Simulation summary

Within r²SCAN with half a core hole, an O atom (neighbours Zn at 1.86 Å (which has 4 O), Zn at 2.01 Å (5 O), In at 2.12 Å (5 O), In at 2.27 Å (5 O); 2.72 Å from the defect) at an O vacancy (charge 0; the missing O was bonded to 2 In and 2 Zn; nearest metals In at 1.6 Å, Zn at 1.9 Å, In at 2.2 Å, Zn at 2.7 Å and In at 3.8 Å) in amorphous InZnO_x (In/Zn = 5/1) (remark: such values missed their lab check; a learned potential made the glass; it may ionize in a larger cell) is found to have a ΔE_onset (O K-edge XAS, relative to the same atom without the defect) of -0.10 eV and a change in oxygen K-edge X-ray absorption centroid energy from that of the same atom without the defect of -0.13 eV.
Within transition-state theory with Eckart tunneling on ωB97M-V//ωB97X-D3(BJ), the gas-phase reaction of RhCl3 with HN(CH3)2 to form Rh(N(CH3)2)Cl2 by proton transfer and HCl elimination (remark: this method missed its lab check on rates; a ground state's spin is unsure; needs a change of spin, so may be far slower; overstated, as the saddle lies below the reactants; the pair may be trapped as a complex) is found to have a log10 P_rxn (per collision, singlet channel, T = 100 °C, high-pressure limit) of 0.0, a log10 P_rxn (per collision, singlet channel, T = 200 °C, high-pressure limit) of -0.4, a log10 P_rxn (per collision, singlet channel, T = 300 °C, high-pressure limit) of -1.0 and a log10 P_rxn (per collision, singlet channel, T = 400 °C, high-pressure limit) of -1.5.
Within DFT-r2SCAN, an O atom (bonded to 2 In and 1 Zn; 3.62 Å from the defect) at interstitial H (charge +1; as a hydroxyl; nearest metals Ga at 2.3 Å, Zn at 2.3 Å, Ga at 2.4 Å, Ga at 2.5 Å and In at 2.8 Å) in In-Ga-Zn oxide (amorphous, 1:4:1 metal atomic ratio) (remark: not checked against measurements; a learned potential made the glass; without the cell's charged background, about 0.2 eV higher per unit of positive charge; with the core hole its sign may differ) is found to have an O 1s XPS binding energy shift (initial-state approximation) referenced to the mean of all O sites in the defect-free film of -0.25 eV and a defect-induced initial-state shift in the O 1s binding energy of the same atom of 0.11 eV.
the gas-phase ligand exchange Al(CH3CH(CH3)O)(CH3)2 + GeH4 → AlH(CH3)2 + GeH3OCH(CH3)2 was studied in transition-state theory with Eckart tunneling on ωB97M-V//ωB97X-D3(BJ) (remark: not checked against measurements; in ωB97M-V at 300 °C it's limited by the products' separation, so only an upper bound), where its high-pressure-limit log₁₀(reaction efficiency per collision) at 100 °C equals -16.0, its high-pressure-limit log₁₀(reaction efficiency per collision) at 200 °C equals -12.3, its high-pressure-limit log₁₀(reaction efficiency per collision) at 300 °C equals -10.1 and its high-pressure-limit log₁₀(reaction efficiency per collision) at 400 °C equals -9.1.
Within r²SCAN + harmonic transition-state theory on rescaled RPBE geometries and vibrations, S hopping between interstitial positions in nickel [Fm-3m, no. 225] (ferromagnetic state) (remark: not checked against measurements; this functional tends to overestimate metals' moments; most of the impurity would be trapped at vacancies, so a measured diffusivity would be lower) is found to have a log10 of the diffusion coefficient in m²/s at 100 °C of -19.8, a log10 of the diffusion coefficient in m²/s at 400 °C of -13.4, a log10 of the diffusion coefficient in m²/s at 800 °C of -10.3, an activation energy for diffusion from the Arrhenius slope at 400 °C of 1.07 eV and a log10 of the diffusion pre-exponential factor D_0 (m²/s) at 400 °C of -5.3.
The band of the symmetric Hf-O stretch of O bonded to Hf and three Zn (mixed with the Zn-O stretch of O bonded to Hf and three Zn; one mode per cell) at the reacting site after the step HfCl4 → HfCl3* + Cl* on bare wurtzite ZnO(10-10) (1.3 nm² cell) was studied in DFT-PBEsol (remark: not checked against measurements; the product may have lower forms), where its infrared band strength per cell for out-of-plane polarisation equals 45 km/mol.
Within ωB97X-D3(BJ), the transition state of the gas-phase ligand exchange Ir(Me-amd)(CO)2 + Zn(C2H5)2 → Ir(C2H5)(CO)2 + Zn(Me-amd)(C2H5) (singlet path; Me-amd: N,N'-dimethylacetamidinate) is found to have a length of the developing zinc–nitrogen bond of 3.17 angstrom and a MBO(Zn···N) for the bond being formed of 0.03.
Within r²SCAN+rVV10, MoCl5 adsorbed on bare rutile SnO2(110) (coverage 0.78 per nm², intact) (remark: the gap nearly closes, so it's sensitive to the cell and method; at best metastable, as a reacted form is lower in r2SCAN+rVV10) is found to have a Bader net charge on the adsorbed molecule or its fragments of -0.01 e, an adsorption-induced vacuum level shift of 0.14 eV and an unsigned net spin moment of the adsorbate by Hirshfeld population analysis of 0.94 μB.
A gain peak (mostly the antisymmetric deformation of CH3 bonded to N; the lower in wavenumber of 2 such) in the infrared difference spectrum (after less before, reacting groups only, field normal to the surface, 20 cm-1 line width) of the step S-H* + Hf(NMe2)4 → S-Hf(NMe2)3* + HNMe2 on Ge(100)-(2×1) with 0.5 ML SH and 0.5 ML H (one of each on every dimer, SH all on one side of the row) (cell area 1.3 nm²) was studied in r²SCAN+rVV10 (remark: the product may have lower forms), where its harmonic vibrational wavenumber ν̃ equals 1462 cm^-1.
the (20-25)[1-210] symmetric tilt grain boundary in hcp Ti was studied in DFT-PBEsol (remark: the same calculation in r2SCAN missed its lab check; may depend on the cell's size), where its E_GB equals 0.618 J m-2.
Within binary-encounter-Bethe (BEB) theory on G0W0 levels//ωB97X-D3(BJ), gaseous SiHI2 (name: diiodosilyl radical) (remark: not checked against measurements) is found to have an electron-impact TICS at 70 eV of 14.8 Å², an electron-impact TICS at 100 eV of 13.4 Å², an electron-impact TICS at 200 eV of 9.54 Å², an electron-impact TICS at 500 eV of 5.17 Å² and an electron-impact TICS at 1000 eV of 3.03 Å².
Within HSE06 ΔSCF on r²SCAN+rVV10 geometries, a C atom (bonded to O and Co; one of 6 alike) of intact adsorbed dicobalt hexacarbonyl tert-butylacetylene on hydroxylated monoclinic ZrO2(-111) surface (4.5 bridging OH/nm²) (adsorption density 0.75 nm⁻²) (remark: not checked against measurements; at best metastable, as a reacted form is lower; less sure, as electrons probably drifted into a level that the hole pulls down) is found to have a core-level C 1s binding-energy shift (relative to C bonded to O and Co in gaseous CCTBA, a mean over 6 such atoms) of -0.64 eV.
Within PBEsol ΔSCF on r²SCAN+rVV10 geometries, a surface Rh atom (bonded to 9 Rh, and to Co of the adsorbate; level with the adsorbate-free surface's top heavy atom; one of 3 alike) beside the adsorbed product of the step Co(C5H5)(CO)* → Co(C5H5)* + CO* (earlier: CoCp(CO)2 dissociates at its bond to CO) on bare Rh(111) surface (adsorption density 1.01 nm⁻²) (remark: its lab check passed, but had no case like this; may be in another magnetic state; the product may have lower forms) is found to have a Rh 3d5/2 core-level binding energy relative to E_F (calibrated against one experimental peak) of 306.95 eV and a ΔE_B(Rh 3d5/2) relative to the substrate line of -0.26 eV.
Within transition-state theory on r²SCAN+rVV10, a single H adatom on monolayer 1T-PtS2 (remark: this method missed its lab check on barriers; the prefactor is assumed, and may be tenfold off) is found to have a rate constant k_hop(25 °C) per path, easiest direction of 2.6 s⁻¹, a rate constant k_hop(100 °C) per path, easiest direction of 1000 s⁻¹, a rate constant k_hop(250 °C) per path, easiest direction of 970000 s⁻¹ and a rate constant k_hop(400 °C) per path, easiest direction of 4.6e+07 s⁻¹.
Within ωB97M-V/SMD//B3LYP-D4, H3PO4-mediated Si–Ge bond hydrolysis in Si(GeH3)3–GeH3 (SiGe cluster model) in water (microsolvated by 3 additional H2O, c(etchant) = 1 mol/L, direct path without an adduct) (remark: this method missed its lab check; no saddle was found, so a constrained structure stands in for it) is found to have an electronic energy of the first transition state relative to the separated reactants (Si-O forms, Si-Ge breaks and H transfer) of 84.9 kJ/mol.
An ordered monolayer of the phosphonic acid C7H9O3P (R-PO(OH)2 → RPO3H* + H*, R = benzyl, H* on a surface anion) on clean AlN(10-10) surface (molecular coverage 4.32 nm⁻², 2 per periodic cell) was studied in rev-vdW-DF2 (remark: protons moved, so the layer isn't quite the equation's product; the molecules pull a cation off the surface, and may etch it), where its avg. no. of bonds to substrate equals 2.5 per molecule and its bond length ⟨r(O_mol–Al_surf)⟩ equals 1.77 angstrom.